Sn2Pd4Ca (I4/mcm), (101) slab, 11.6-Å-thick slab
functional: optPBE-vdW
density of states within about 0.2 eV of the Fermi energy: 0.454 states/eV per atom